Task: estimate the N12 result for TlKMg2Cs2Te4 (space group Cm) (+3% shear strain between [100] and [010]).
Answer: directional harmonic mean hole mass ⟨1/m_h*⟩⁻¹ 0.750 m_0

Q: What does r2SCAN+D4 give for C2F3N (space group Cmc21) (at 3 GPa) (remark: doubtful)?
A: The directional harmonic mean hole mass ⟨1/m_h*⟩⁻¹ is 8.972 m_0.

Q: What does r²SCAN give for MgCd2Sn2S5 (space group R-3m)?
A: The directional harmonic mean hole mass ⟨1/m_h*⟩⁻¹ is 0.457 m_0, the Voigt–Reuss–Hill shear modulus is 32.29 GPa, the Hill-averaged Young's modulus is 84.14 GPa, the stiffness matrix element C11 is 111.7 GPa and the stiffness matrix element C12 is 49.36 GPa.

Q: What does HISS give for C30H36Br2N2O4 (space group P-1) (at 1.5 GPa) (remark: doubtful)?
A: The directional harmonic mean hole mass ⟨1/m_h*⟩⁻¹ is 1.938 m_0.

Task: estimate the GGA-PBEsol result for CdBaAsF (space group P4/nmm) (-1.5% uniaxial strain along [001]).
Answer: directional harmonic mean hole mass ⟨1/m_h*⟩⁻¹ 0.349 m_0, strain energy 0.689 meV/atom and uniaxial stress (tension positive) -0.623 GPa

Task: estimate the GGA-PBEsol result for ordered In0.2Ga0.8P0.4As0.6 (space group Imm2) (-4.5% biaxial strain in the (001) plane, other dimensions held).
Answer: directional harmonic mean hole mass ⟨1/m_h*⟩⁻¹ 0.161 m_0, strain energy 52.76 meV/atom and mean biaxial stress (tension positive) -9.007 GPa

Q: What does GGA-PBEsol give for Ba2MgBi2 (space group Cmc21) (-2.4% uniaxial strain along [010], other dimensions held)?
A: The directional harmonic mean hole mass ⟨1/m_h*⟩⁻¹ is 0.221 m_0, the strain energy is 3.660 meV/atom and the uniaxial stress (tension positive) is -1.178 GPa.

Task: estimate the r²SCAN result for In2AlGa2P4As (space group Cm) (+1.2% uniaxial strain along [100]).
Answer: directional harmonic mean hole mass ⟨1/m_h*⟩⁻¹ 0.228 m_0, strain energy 1.246 meV/atom and uniaxial stress (tension positive) 1.490 GPa

Q: What does LDA give for Pb3BeTe3S (space group R3m)?
A: The directional harmonic mean hole mass ⟨1/m_h*⟩⁻¹ is 0.352 m_0.

Q: What does r²SCAN give for GaScCl6 (space group C2)?
A: The directional harmonic mean hole mass ⟨1/m_h*⟩⁻¹ is 1.835 m_0.

Task: estimate the LMBJ result for Mg2CdZn2Se5 (space group I-4m2).
Answer: directional harmonic mean hole mass ⟨1/m_h*⟩⁻¹ 0.578 m_0

Task: estimate the GFN1-xTB (tight binding) result for zinc-blende boron phosphide.
Answer: directional harmonic mean hole mass ⟨1/m_h*⟩⁻¹ 0.236 m_0